We ran MS-B86bl on the (11-20) surface of Bi2Sb2Te3 (space group R-3m) (8.7 Å film) and found that its valence band maximum below the vacuum level is 4.30 eV.

We ran hybrid DFT (HSE06) on the (010) surface of europium(II) iodide (EuI2) (space group #14) (8.1 Å film) and found that its valence band maximum below the vacuum level is 4.72 eV.

When the (100) surface of Ag2CuInS4 (space group I-4) (5.6 Å film) is calculated with hybrid DFT (HSE06), the valence band maximum below the vacuum level is 6.05 eV.

When the (010) surface of NiRb2S2 (space group #71) (10.7 Å film) is calculated with DFT (r2SCAN), the valence band maximum below the vacuum level is 3.54 eV.